1. reaction Ru(acac)2(CO)2* → Ru(CH3C(O)CHC(CH2)O)(acac)(CO)2* + H* on Ru(10-15) precovered with 1.2 acac per nm², 1.69 nm² cell, acac: acetylacetonate: harmonic transition-state theory on optB88-vdW//rev-vdW-DF2 (remark: the same calculation in rev-vdW-DF2 missed its lab check on clean surfaces' barriers; may be too fast, as any rise to the separated fragments isn't counted) log10 of the forward rate coefficient in s⁻¹ at 200 °C 10.4, log10 of the forward rate coefficient in s⁻¹ at 300 °C 10.7, log10 of the forward rate coefficient in s⁻¹ at 400 °C 11.0
2. reaction AlH3(N(CH3)3)* → AlH2(N(CH3)3)* + H* on Mo(110) precovered with 2.9 (CH3)3CN per nm², 1.75 nm² surface supercell: harmonic transition-state theory on r2SCAN+rVV10//rev-vdW-DF2 (remark: the same calculation in rev-vdW-DF2 missed its lab check on clean surfaces' barriers; it may split as it lands; may be too fast, as any rise to the separated fragments isn't counted) log10 of the forward rate coefficient in s⁻¹ at 200 °C 11.8, log10 of the forward rate coefficient in s⁻¹ at 300 °C 12.1, log10 of the forward rate coefficient in s⁻¹ at 400 °C 12.3
3. the reaction CHCHCCH(O)CH2CHCC* → CHCHCCHO* + CH2CHCC* on Rh(100): harmonic transition-state theory on rev-vdW-DF2 (remark: this method missed its lab check on barriers) log10 of the forward rate coefficient in s⁻¹ at 200 °C 8.0, log10 of the forward rate coefficient in s⁻¹ at 300 °C 9.1, log10 of the forward rate coefficient in s⁻¹ at 400 °C 9.9, log10 of the reverse rate constant in s⁻¹ at 300 °C, per site at unit coverages -0.6